Formula; Symmetry; Case; Functional; Remark; E_f [eV]
wurtzite MgO; -; neutral missing magnesium atom, 36-atom cell, Mg-rich; r2SCAN meta-GGA; -; 9.40
γ-HMnO2; P21/c; neutral missing hydrogen atom, 32-atom cell, from the pure elements; r2SCAN meta-GGA; -; 1.53
Pt; -; neutral interstitial boron atom, 27-atom cell, from the pure elements; DFT (PBEsol); doubtful; 0.02
Li2RhGa; F-43m; neutral Li vacancy (next to 4 Li and 4 Rh), 32-atom cell, from the pure elements; DFT (PBEsol); -; 1.18
MgAg; P3m1; neutral Mg vacancy (site 1 of 6), 48-atom cell, Mg-rich; DFT (PBE); doubtful: it includes the strain energy of another functional's geometry; 0.82
ordered In0.25Ga0.375Al0.375N; Pm; neutral missing indium atom (site 1 of 2), 32-atom cell, from the pure elements; PBE+D3(BJ); doubtful: it includes the strain energy of another functional's geometry; 5.36
3C-SiC; -; neutral missing carbon atom, 54-atom cell, C-rich; DFT-LDA; doubtful: it includes the strain energy of another functional's geometry; 4.39
Ge5C; I-4m2; neutral missing germanium atom (site 1 of 3), 30-atom cell, Ge-rich; DFT (PBE); doubtful: it includes the strain energy of another functional's geometry; -0.55
TiSn2S3Se3; P3m1; neutral missing selenium atom (site 1 of 3), 36-atom cell, from the pure elements; PBE+D3(BJ); doubtful: the cells may differ in a second way, such as a distortion that only some of them made, so their differences needn't come from the stated change; 1.27
MgTe; P6422; neutral Te vacancy, 24-atom cell, Mg-rich; r2SCAN meta-GGA; -; 2.11
pyrite-type PtSb2; Pa-3; neutral N interstitial, 24-atom cell, Sb-rich; PET-MAD-S 1.6 (machine-learned potential); -; 3.46
ZrTaIr2Si2; Pmn21; neutral missing iridium atom (site 2 of 2), 24-atom cell, from the pure elements; DFT (PBE); -; 2.90